{"compound": "a-InGaZnO₄", "system": "O atom (bonded to 1 In, 1 Ga and 2 Zn; 2.72 Å from the defect) at an O vacancy holding two H (charge +2; as one H on metal and a hydroxyl; the missing O was bonded to 1 In and 2 Ga; nearest metals Ga at 1.9 Å, Ga at 2.1 Å, In at 2.3 Å, Zn at 2.9 Å and Zn at 3.1 Å)", "method": "LAK on r²SCAN geometries", "remark": "such values missed their lab check; a learned potential made the glass; includes a lasting rearrangement of the glass", "¹⁷O QCC (C_Q) [MHz]": -2.29}